Compound; Case; Functional; Remark; Result
bare Cu(111) surface; "reaction Hf(NMe2)4 → Hf(NMe2)3* + NMe2* (Hf(NMe2)4 = tetrakis(dimethylamido)hafnium) at a full inhibitor layer of thiophene (bound by thiophene → C4H3S* + ½ H2; 4.7 per nm²), less one molecule per cell,, 1.48 nm² slab cell, gas phase at 10 Pa"; transition-state theory on optB88-vdW//r2SCAN+rVV10; "not checked against measurements; a surface atom is drawn up, over an unknown barrier; an unconfirmed saddle; the inhibitors move aside, over an unknown barrier; with estimated vibrations"; log10 of the rate constant from the adsorbed state in s⁻¹ at 250 °C -9.0
a-Si3N4 slab terminated by NH2 (4.3 nm⁻²) and NH (4.3 nm⁻²); "reaction Mo(CO)6 → MoC6O6(NH2)* (in which the surface's Si-N bond parts, with what it took from the surface in brackets) at a full inhibitor layer of CF3COOH (bound by CF3COOH + NH2* → C2O2F3* + NH3; 3.4 per nm²), less one molecule per cell,, 1.16 nm² slab cell, gas phase at 10 Pa"; transition-state theory on ωB97M-V//r2SCAN+rVV10; "not checked against measurements; its edge-sharing tetrahedra may be unusually reactive; one patch of a glass that a learned potential made; the slab has a lower form; with estimated vibrations"; log10 of the rate constant from the adsorbed state in s⁻¹ at 250 °C -10.1
a-Al2O3 slab with 7.2 surface OH per nm²; reaction SiMe2Cl2 → SiMe2Cl* + Cl* (SiMe2Cl2 = dichlorodimethylsilane), 1.11 nm² slab cell, gas phase at 10 Pa; transition-state theory on rev-vdW-DF2//r2SCAN+rVV10; "this method missed its lab check on sticking probabilities; a lower path may exist; one patch of a glass that a learned potential made; the slab has a lower form; with estimated vibrations"; log10 of the rate constant from the adsorbed state in s⁻¹ at 250 °C 1.7
a-HfO2 slab with 6.7 surface OH per nm²; "reaction O-[C3H9Si]* + MoO2Cl2 → O-MoOCl2(O[C3H9Si])* at a full inhibitor layer of (dimethylamino)trimethylsilane (bound by SiMe3(NMe2) + H* → SiC3H9* + C2H7N; 2.5 per nm²), less one molecule per cell,, 1.19 nm² slab cell, gas phase at 10 Pa"; transition-state theory on HSE06-D3(BJ)//r2SCAN+rVV10; "not checked against measurements; one patch of a glass that a learned potential made; with estimated vibrations"; log10 of the rate constant from the adsorbed state in s⁻¹ at 400 °C -4.0
a-SiO2 slab with 4.1 surface OH per nm²; "reaction O-[C6H15Si]* + Ru(EtCp)2 → O-Ru(EtCp)* + [C6H15Si]EtCp (Ru(EtCp)2 = bis(ethylcyclopentadienyl)ruthenium) at a full inhibitor layer of butyl(dimethylamino)dimethylsilane (bound by SiMe2(nBu)(NMe2) + H* → SiC6H15* + C2H7N; 2.1 per nm²), less one molecule per cell,, 1.45 nm² slab cell, gas phase at 10 Pa"; transition-state theory on rev-vdW-DF2//r2SCAN+rVV10; "not checked against measurements; a higher saddle may lie on the way; from a constrained structure, not a true saddle; one patch of a glass that a learned potential made; the slab has a lower form; with estimated vibrations"; log10 of the rate constant from the adsorbed state in s⁻¹ at 250 °C -26.7
bare TiN(100); "reaction IMe → C5H8N2* (in which its C bonds to the surface's N; IMe = 1,3-dimethylimidazol-2-ylidene), 1.16 nm² cell, gas at 10 Pa"; transition-state theory on optB88-vdW//r2SCAN+rVV10; r2SCAN+rVV10 missed its lab check on sticking probabilities; log10 of the rate constant from the adsorbed state in s⁻¹ at 250 °C 4.5
bare Ru(0001) surface; "reaction Ru(tmm)(CO)3 → Ru(tmm)(CO)3* (between the inhibitors; Ru(tmm)(CO)3 = tricarbonyl(trimethylenemethane)ruthenium) at a full inhibitor layer of (dimethylamino)trimethylsilane (bound by SiMe3(NMe2) → SiC5H14N* + ½ H2; 1.9 per nm²), 1.57 nm² slab cell, gas phase at 10 Pa"; transition-state theory on rev-vdW-DF2//r2SCAN+rVV10; "not checked against measurements; from a constrained structure, not a true saddle; the inhibitors move aside, over an unknown barrier; the top may be a constrained point on the way into the layer; with estimated vibrations"; log10 of the rate constant from the adsorbed state in s⁻¹ at 250 °C 1.2
bare W(110) surface; "reaction [S]* + Mo(NMe2)4 → NMe2* + [S]Mo(NMe2)3* (Mo(NMe2)4 = tetrakis(dimethylamido)molybdenum) at a full inhibitor layer of butanethiol (bound by BuSH → C4H9* + S* + ½ H2; 2.7 per nm²), less one molecule per cell,, 1.48 nm² slab cell, gas phase at 10 Pa"; transition-state theory on optB88-vdW//r2SCAN+rVV10; "not checked against measurements; from a constrained structure, not a true saddle; its electronic state is in doubt; the top may be a constrained point on the way into the layer; with estimated vibrations"; log10 of the rate constant from the adsorbed state in s⁻¹ at 250 °C -1.2
a-TiO2 slab with 4.1 surface OH per nm²; "reaction O-H* + MoO2Cl2 → O-MoO2Cl* + HCl at a full inhibitor layer of ethanol (bound by EtOH + OH* → C2H5O* + H2O; 4.1 per nm²), less one molecule per cell,, 1.46 nm² slab cell, gas phase at 10 Pa"; transition-state theory on HSE06-D3(BJ)//r2SCAN+rVV10; "not checked against measurements; from a constrained structure, not a true saddle; one patch of a glass that a learned potential made; the products lie above the transition state; with estimated vibrations"; log10 of the rate constant from the adsorbed state in s⁻¹ at 400 °C 4.4
hydroxylated m-ZrO2(-111), bridging OH coverage 4.5 nm⁻²; "reaction O-H* + Ru(tmm)(CO)3 → O-Ru(CO)3(tmm·H)* (Ru(tmm)(CO)3 = tricarbonyl(trimethylenemethane)ruthenium) at a full inhibitor layer of butanethiol (bound by BuSH + OH* → C4H9S* + H2O; 3.0 per nm²), 1.33 nm² slab cell, gas phase at 10 Pa"; transition-state theory on optB88-vdW//r2SCAN+rVV10; "not checked against measurements; with estimated vibrations"; log10 of the rate constant from the adsorbed state in s⁻¹ at 250 °C 0.8